Calculations on the C40 TaSi2(0001) / 4 atomic planes of hcp Ru(0001) / C40 TaSi2(0001) junction (listed from the bottom up, matched at 1:3:1 surface cells, strained by up to 1.3%, close-packed rows parallel) with r2SCAN + Landauer transport (remark: this method missed its lab check on sharp joins of pure metals; an idealized interface; a lower structure may exist) yield an ASR (area-specific resistance) of 4.75 fΩ m², a mean electron reflection probability of 61.4 % and a Landauer conductance per unit area of 0.1292 ×10¹⁵ S/m².
Calculations on the Σ11(332)[1-10] symmetric tilt boundary of an fcc Ir bicrystal with PBEsol + spin-orbit coupling + Landauer transport (remark: the same calculation in r2SCAN missed its lab check) yield an ASR (area-specific resistance) of 0.524 fΩ m², a mean electron reflection probability of 49.2 % and a Landauer conductance per unit area of 0.9376 ×10¹⁵ S/m².
Calculations on the Σ25 (430)[001] symmetric tilt grain boundary in fcc Rh with PBEsol + Landauer transport (remark: the same calculation in r2SCAN missed its lab check) yield an ASR (area-specific resistance) of 0.193 fΩ m², a mean electron reflection probability of 30.9 % and a Landauer conductance per unit area of 1.604 ×10¹⁵ S/m².
Calculations on the hcp Ru(0001) / one sheet of graphene / fcc Rh(111) junction (listed from the bottom up, matched at 13:16:13 surface cells, strained by up to 0.8%, each crystal's close-packed rows turned from the last one's by 14° then 14°, taking the sheet's zigzag rows) with r2SCAN + Landauer transport (remark: this method missed its lab check on sharp joins of pure metals; an idealized interface; a layer is distorted or partly rebuilt) yield an ASR (area-specific resistance) of 2.13 fΩ m², a mean reflection coefficient for electrons arriving from the bottom Ru layer of 77.7 %, an electron reflection coefficient R (mean), top Rh side incidence of 82.9 % and a Landauer conductance per unit area of 0.3769 ×10¹⁵ S/m².
With PBEsol + Landauer transport, we obtain for the Σ21 (111) twist grain boundary in fluorite NiSi2 (remark: the same calculation in r2SCAN missed its lab check on pure metals' clean boundaries) an ASR (area-specific resistance) of 3.19 fΩ m², a mean electron reflection probability of 66.1 % and a Landauer conductance per unit area of 0.2074 ×10¹⁵ S/m².
With r2SCAN + Landauer transport, we obtain for the asymmetric 40.5° grain boundary (5 -14 3)/(-5 -13 6) (Σ23) in CsCl-type NiAl (remark: this method missed its lab check on pure metals' clean boundaries) an ASR (area-specific resistance) of 0.794 fΩ m², a mean electron reflectivity seen from the (5 -14 3) grain of 44.1 %, a mean electron reflectivity seen from the (-5 -13 6) grain of 45.4 % and a Landauer conductance per unit area of 0.5642 ×10¹⁵ S/m².
Calculations on the Mo-Mo contact between bcc (001) faces with interfacial O at 3.4 at/nm² (listed from the bottom up, close-packed rows parallel) with PBEsol + Landauer transport (remark: the same calculation in r2SCAN missed its lab check on sharp joins of pure metals; an idealized interface) yield an ASR (area-specific resistance) of 0.327 fΩ m², a mean electron reflection probability of 29.4 % and a Landauer conductance per unit area of 0.8996 ×10¹⁵ S/m².
With r2SCAN + Landauer transport, we obtain for the Σ59 (553)[1-10] symmetric tilt grain boundary in bcc W (remark: this method missed its lab check; may not be converged) an ASR (area-specific resistance) of 1.65 fΩ m², a mean electron reflection probability of 58.0 % and a Landauer conductance per unit area of 0.3518 ×10¹⁵ S/m².
Calculations on the Σ33 (225)[1-10] symmetric tilt grain boundary in fcc Al with PBEsol + Landauer transport (remark: the same calculation in r2SCAN missed its lab check; a lower structure may exist; may depend on the cell's size; the boundary changed form in its last relaxation) yield an ASR (area-specific resistance) of 0.350 fΩ m², a mean electron reflection probability of 34.5 % and a Landauer conductance per unit area of 0.9862 ×10¹⁵ S/m².
Calculations on the Σ9(11 11 -1)/(-1-11)[1-10] asymmetric tilt GB in fcc Cu with LAK + Landauer transport (remark: the same calculation in r2SCAN missed its lab check) yield an ASR (area-specific resistance) of 0.240 fΩ m², a mean electron reflectivity seen from the (11 11 -1) grain of 23.4 %, a mean electron reflectivity seen from the (-1-11) grain of 19.7 % and a Landauer conductance per unit area of 0.8969 ×10¹⁵ S/m².
With PBEsol + Landauer transport, we obtain for the Σ65 (11 3 0)[001] symmetric tilt grain boundary in bcc Ta (remark: the same calculation in r2SCAN missed its lab check) an ASR (area-specific resistance) of 0.596 fΩ m², a mean electron reflection probability of 52.0 % and a Landauer conductance per unit area of 0.8716 ×10¹⁵ S/m².
With PBEsol + Landauer transport, we obtain for the hcp Ru(0001)/7 N atoms per nm²/hcp Ru(0001) junction (listed from the bottom up, close-packed rows parallel) (remark: the same calculation in r2SCAN missed its lab check on sharp joins of pure metals; an idealized interface) an ASR (area-specific resistance) of 0.561 fΩ m², a mean electron reflection probability of 48.7 % and a Landauer conductance per unit area of 0.8672 ×10¹⁵ S/m².
Calculations on the (111)[1-10] symmetric tilt grain boundary in θ-CuAl2 with LAK + Landauer transport (remark: the same calculation in r2SCAN missed its lab check on pure metals' clean boundaries; may include another fault beside the boundary; a lower structure may exist) yield an ASR (area-specific resistance) of 0.873 fΩ m², a mean electron reflection probability of 45.4 % and a Landauer conductance per unit area of 0.5194 ×10¹⁵ S/m².
With PBEsol + Landauer transport, we obtain for the body-centred cubic W(110) contact with a 11-atomic-layer rocksalt-structure TaN(111) interlayer, Ta-terminated (listed from the bottom up, matched at 6:5:6 surface cells, strained by up to 1.3%, each crystal's close-packed rows turned from the last one's by 19° then 19°) (remark: the same calculation in r2SCAN missed its lab check on sharp joins of pure metals; an idealized interface) an ASR (area-specific resistance) of 3.29 fΩ m², a mean electron reflection probability of 74.9 % and a Landauer conductance per unit area of 0.2279 ×10¹⁵ S/m².
With r2SCAN + Landauer transport, we obtain for the Mo-rich antiphase boundary on (0 0 1) with displacement vector 1/3[0 0 -1] in C11b MoSi2 (remark: this method missed its lab check on pure metals' clean boundaries; sensitive to the cell, as the crystal has few channels) an ASR (area-specific resistance) of 16.4 fΩ m², a mean electron reflection probability of 66.3 % and a Landauer conductance per unit area of 0.04030 ×10¹⁵ S/m².
With PBEsol + spin-orbit coupling + Landauer transport, we obtain for the Σ5 (210)[001] symmetric tilt grain boundary in C11b WSi2 (remark: the same calculation in r2SCAN missed its lab check on pure metals' clean boundaries; sensitive to the cell, as the crystal has few channels) an ASR (area-specific resistance) of 9.16 fΩ m², a mean electron reflection probability of 54.9 % and a Landauer conductance per unit area of 0.05996 ×10¹⁵ S/m².
With PBEsol + Landauer transport, we obtain for the bcc-Mo(110)/B1-TiN(001)/bcc-Mo(110) trilayer with 4 atomic layers of TiN (listed from the bottom up, matched at 7:5:7 surface cells, strained by up to 2.6%, each crystal's close-packed rows turned from the last one's by 9° then 9°) (remark: the same calculation in r2SCAN missed its lab check on sharp joins of pure metals; an idealized interface) an ASR (area-specific resistance) of 1.66 fΩ m², a mean electron reflection probability of 67.5 % and a Landauer conductance per unit area of 0.4055 ×10¹⁵ S/m².
With LDA + Landauer transport, we obtain for the fcc Cu(111) / 1 atomic plane of hcp Ru(0001) / fcc Cu(111) junction (listed from the bottom up, coherent, strained by up to 6.5%, close-packed rows parallel, the two leads aligned) (remark: the same calculation in r2SCAN missed its lab check on sharp joins of pure metals; an idealized interface; its magnetic state is unsure) an ASR (area-specific resistance) of 0.348 fΩ m², a mean electron reflection probability of 28.0 % and a Landauer conductance per unit area of 0.8046 ×10¹⁵ S/m².
With PBEsol + Landauer transport, we obtain for the Σ77 (8-23)[11-2] symmetric tilt grain boundary in CsCl-type RhAl (remark: the same calculation in r2SCAN missed its lab check on pure metals' clean boundaries) an ASR (area-specific resistance) of 2.72 fΩ m², a mean electron reflection probability of 55.1 % and a Landauer conductance per unit area of 0.2027 ×10¹⁵ S/m².
With LAK + Landauer transport, we obtain for the asymmetric 40.5° grain boundary (5 -14 3)/(-5 -13 6) (Σ23) in bcc Nb (remark: the same calculation in r2SCAN missed its lab check; may depend on the cell's size; a form of nearly equal energy has another resistance) an ASR (area-specific resistance) of 0.818 fΩ m², a mean electron reflectivity seen from the (5 -14 3) grain of 60.7 %, a mean electron reflectivity seen from the (-5 -13 6) grain of 60.3 % and a Landauer conductance per unit area of 0.7395 ×10¹⁵ S/m².
With PBEsol + Landauer transport, we obtain for the bcc Mo(110)/O (7.8 at./nm²)/fcc Cu(111) stack (listed from the bottom up, matched at 11:14 surface cells, strained by up to 1.7%, each crystal's close-packed rows turned from the last one's by 4°) (remark: the same calculation in r2SCAN missed its lab check on sharp joins of pure metals; an idealized interface) an ASR (area-specific resistance) of 1.27 fΩ m², a mean reflection coefficient for electrons arriving from the bottom Mo layer of 60.8 %, an electron reflection coefficient R (mean), top Cu side incidence of 57.9 % and a Landauer conductance per unit area of 0.4685 ×10¹⁵ S/m².
With r2SCAN + Landauer transport, we obtain for the (30-32) twinning boundary in the WC-type phase of MoP (remark: this method missed its lab check on pure metals' clean boundaries) an ASR (area-specific resistance) of 2.69 fΩ m², a mean electron reflection probability of 63.8 % and a Landauer conductance per unit area of 0.2368 ×10¹⁵ S/m².
With LAK + Landauer transport, we obtain for the contact between the (110) face of body-centered cubic tungsten and the (0001) face of TaSi2 in the C40 structure (listed from the bottom up, matched at 11:4 surface cells, strained by up to 1.9%, each crystal's close-packed rows turned from the last one's by 11°) (remark: the same calculation in r2SCAN missed its lab check on sharp joins of pure metals; an idealized interface) an ASR (area-specific resistance) of 3.27 fΩ m², a mean reflection coefficient for electrons arriving from the bottom W layer of 73.7 %, an average reflection probability of electrons arriving from the overlying TaSi2 of 45.9 % and a Landauer conductance per unit area of 0.1829 ×10¹⁵ S/m².
With r2SCAN + Landauer transport, we obtain for the fcc Cu(111) / Ta-terminated CuAl2-type Ta2Si(110) junction (listed from the bottom up, matched at 4:1 surface cells, strained by up to 0.2%, each crystal's close-packed rows turned from the last one's by 29°) (remark: this method missed its lab check on sharp joins of pure metals; an idealized interface; a lower structure may exist) an ASR (area-specific resistance) of 3.00 fΩ m², a mean reflection coefficient for electrons arriving from the bottom Cu layer of 80.5 %, an average reflection probability of electrons arriving from the overlying Ta2Si of 49.9 % and a Landauer conductance per unit area of 0.2172 ×10¹⁵ S/m².